{"compound": "CaLa", "space_group": "Pmmn, #59", "method": "DFT-r2SCAN", "nearest neighbours (Ca–Ca) [Å]": 3.76, "nearest neighbours (La–La) [Å]": 3.76}
{"compound": "Nd2CoMnO6", "space_group": "P21/c, #14", "method": "r2SCAN+U", "remark": "4f levels left out", "computed least direct gap [eV]": 2.10}
{"compound": "ScGaAl2S6", "space_group": "C2/c, #15", "method": "DFT-r2SCAN", "mean electron effective mass [m_e]": 0.81}
{"compound": "LaY2Si6", "space_group": "P6/mmm", "method": "DFT-r2SCAN", "remark": "elastically unstable", "elastic constant (C11) [GPa]": 109, "elastic constant (C12) [GPa]": 111, "elastic constant (C13) [GPa]": 53.8, "elastic constant (C33) [GPa]": 128, "elastic constant (C44) [GPa]": 59.4}
{"compound": "Sr2BiTaO6", "space_group": "C2/m, #12", "method": "DFT-r2SCAN", "bulk modulus [GPa]": 139}
{"compound": "BaGa2Sn4", "space_group": "Cmmm, #65", "method": "DFT-r2SCAN", "plasma frequency [eV]": 5.94, "rms Fermi velocity [×10⁵ m/s]": 9.16, "resistivity times mean free path [×10⁻¹⁶ Ω m²]": 13.7, "lowest plasma frequency [eV]": 3.67, "highest plasma frequency [eV]": 6.92, "resistivity times mean free path along best axis [×10⁻¹⁶ Ω m²]": 10.5}
{"compound": "YMgNpO6", "space_group": "P-31c, #163", "method": "DFT-r2SCAN", "nearest neighbours (Np–O) [Å]": 2.01, "nearest neighbours (Mg–O) [Å]": 2.08, "nearest neighbours (Y–O) [Å]": 2.30}
{"compound": "La2Zn7In", "space_group": "P-4m2, #115", "method": "DFT-r2SCAN", "reflectance (450 nm) [%]": 53, "reflectance (550 nm) [%]": 54, "reflectance (633 nm) [%]": 55, "reflectance (650 nm) [%]": 54}
{"compound": "Sr2LaPd9", "space_group": "P63/mmc, #194", "method": "DFT-r2SCAN", "width of hyperbolic range [eV]": 0.00, "mean interband ε2 from 800 to 2500 nm": 32}
{"compound": "LaAu3Ga2", "space_group": "C2/m", "method": "DFT-r2SCAN", "resistivity times mean free path along worst axis [×10⁻¹⁶ Ω m²]": 30.3}
{"compound": "GaSnMoO6", "space_group": "P42nm, #102", "method": "r2SCAN+U", "elastic constant (C11) [GPa]": 295, "elastic constant (C12) [GPa]": 188, "elastic constant (C13) [GPa]": 165, "elastic constant (C33) [GPa]": 439, "elastic constant (C44) [GPa]": 116, "elastic constant (C66) [GPa]": 202}
{"compound": "PtSnS", "space_group": "Pca21, #29", "method": "DFT-r2SCAN", "gap slope with pressure [meV/GPa]": 22.1, "computed gap slope with log volume [eV]": -2.79, "computed least direct gap slope with log volume [eV]": -0.49, "hydrostatic bulk modulus [GPa]": 126}